Calculated properties

Q: What does DFT-r2SCAN give for KLaTe4 (P4/nbm) (remark: without LO-TO splitting)?
A: The highest zone-center phonon frequency is 179 cm⁻¹.

Task: estimate the DFT-PBEsol result for Hf5Pd (Cmmm) (+1% uniaxial strain along [100]).
Answer: volume 20.0 Å³ per atom

Task: estimate the DFT-HSE06 result for Ba2TlNbO6 (Fm-3m).
Answer: calculated smallest direct gap 4.077 eV and energy relative to the I4/m structure 2.71 meV/atom

Task: estimate the MS1 result for MnFe4Pt4Ni (P4mm) (remark: doubtful: it includes the strain energy of another functional's geometry).
Answer: formation energy -0.31 eV per atom

Task: estimate the DFT-HSE06 result for Nb2Co3Si (P63/mmc).
Answer: calculated band gap 0.00 eV

Q: What does DFT-r2SCAN give for Ga4TiO8 (C2/m)?
A: The lattice constant a is 12.26 Å, the lattice constant b is 3.032 Å, the lattice constant c is 9.517 Å, the density is 5.167 g/cm³, the mean distance to the nearest neighbour is 1.878 Å and the β of the conventional cell is 124.3 °.

Task: estimate the DFT-r2SCAN result for InSb (P63/mmc) (at 1 GPa).
Answer: density of states within about 0.2 eV of the Fermi level 0.463 states/eV per atom and enthalpy relative to the rocksalt structure 33.01 meV/atom

Task: estimate the DFT-PBEsol result for CaCrCoC2 (I-4m2).
Answer: volume 12.0 Å³ per atom